Simulation summary

| Compound | Space group | System | Method | Result | lab value |
|---|---|---|---|---|---|
| cubic carbon (C) | #227 | substitutional Si, sublattice concentration 1/32 | PBEsol | lattice parameter a 3.612 Å; ⟨dNN⟩ (dopant site, 4-fold coordination) 1.748 Å; relative change in mean atomic volume 5.019 % | - |
| cubic Hf₃N₄Ti | #221 | Zr substituting for Ti, sublattice concentration 1/4 | PBE | lattice parameter a 4.503 Å; ⟨dNN⟩ (dopant site, 6-fold coordination) 2.306 Å; relative change in mean atomic volume 1.144 % | - |
| hexagonal MoTe₄W | #187 | Sc substituting for W, -1.6% (0001) epitaxial strain, dopant fraction 1/4 | rev-vdW-DF2 | lattice parameter a 3.478 Å; c-axis lattice parameter 14.30 Å; ⟨dNN⟩ (dopant site, 6-fold coordination) 2.842 Å; relative change in mean atomic volume 0.674 % | - |
| rutile chromium(IV) oxide | - | - | PBEsol | lattice parameter a 4.394 Å; c-axis lattice parameter 2.891 Å; volumetric mass density 4.998 g/cm^3; mean nearest-neighbour (NN) spacing 1.884 Å; shortest interatomic contact 1.884 Å | a = 4.41, c = 2.91 Å (tetragonal), density 4.9 g/cm³ |
| orthorhombic AgCaO₄P | #63 | Cd substituting for Ag, sublattice concentration 1/4 | PBEsol | lattice parameter a 5.607 Å; cell length b 9.162 Å; c-axis lattice parameter 7.007 Å; ⟨dNN⟩ (dopant site, 4-fold coordination) 2.453 Å; relative change in mean atomic volume 1.340 % | - |
| titanium monoaluminide (TiAl) | - | film, in (110) orientation,, approximately 10 Å thick, {100} in cubic notation | PBE | lattice parameter a 3.988 Å; cell length b 4.076 Å; mean nearest-neighbour (NN) spacing 2.789 Å; distance between the outermost atomic planes 7.910 Å | - |
| rhombohedral CNNbTa | #160 | - | PBE | lattice parameter a 3.153 Å; c-axis lattice parameter 15.51 Å; volumetric mass density 11.19 g/cm^3; mean nearest-neighbour (NN) spacing 2.195 Å; shortest interatomic contact 2.168 Å | - |
| Mg2Ga3AlO8 | Imm2 | - | LDA | lattice parameter a 5.735 Å; cell length b 5.824 Å; c-axis lattice parameter 8.131 Å | - |
| orthorhombic Mo₃W | #65 | Ta substituting for Mo (next to 8 Mo), 8.33% Ta doping | PBEsol | lattice parameter a 3.146 Å; cell length b 4.444 Å; c-axis lattice parameter 8.904 Å; ⟨dNN⟩ (dopant site, 8-fold coordination) 2.732 Å; relative change in mean atomic volume 0.644 % | - |
| willemite-II trisilicon tetranitride | #220 | O substituting for N, 6.25% O doping | PBEsol | lattice parameter a 6.474 Å; ⟨dNN⟩ (dopant site, 3-fold coordination) 1.821 Å; relative change in mean atomic volume 0.803 % | - |
| tetragonal CoCu₂Ni | #99 | Ir substituting for Cu (next to 8 Cu and 4 Ni), -3.6% (001) epitaxial strain, dopant fraction 1/18 | LDA | lattice parameter a 2.359 Å; c-axis lattice parameter 7.358 Å; ⟨dNN⟩ (dopant site, 12-fold coordination) 2.485 Å; relative change in mean atomic volume 0.819 % | - |
| In6P5As | P3m1 | Se substituting for P (site 5 of 5), 1 in 15 | PBE | lattice parameter a 4.260 Å; c-axis lattice parameter 20.87 Å; ⟨dNN⟩ (dopant site, 4-fold coordination) 2.771 Å; relative change in mean atomic volume 1.673 % | - |